r2SCAN meta-GGA predicts that TaW$_{5}$ (C2/m) has a ΔH$_{f}$ of -0.07 eV atom⁻¹.
DFT (PBEsol) predicts that Zr3TiC2Ge2 (P3m1) has a ΔH$_{f}$ of -0.88 eV atom⁻¹.
r2SCAN meta-GGA predicts that Cu$_{2}$ZnPbS$_{2}$Se$_{2}$ (P1) has a ΔH$_{f}$ of -0.45 eV atom⁻¹.
MACE-MPA-0 (machine-learned potential) gives Ru5Co2Ni (R-3m) a ΔH$_{f}$ of 0.34 eV atom⁻¹.
r2SCAN meta-GGA gives Y$_{6}$As$_{2}$SbBi$_{3}$ (C2/m) a ΔH$_{f}$ of -1.39 eV atom⁻¹.
HSE06 hybrid DFT gives Zr$_{2}$Fe$_{8}$SiGe$_{3}$ (Amm2) (ferromagnetic) a ΔH$_{f}$ of -0.28 eV atom⁻¹.
DFT (PBEsol) predicts that FeBiO (R$\bar{3}$m) (remark: doubtful: it relaxed to a cell whose proportions differ from the given one's by over 8%) has a ΔH$_{f}$ of -0.51 eV atom⁻¹.
PET-OMat-S+D3(BJ) (machine-learned potential) gives AgCuIn$_{2}$Te$_{4}$ (I$\bar{4}$) a ΔH$_{f}$ of -0.19 eV atom⁻¹.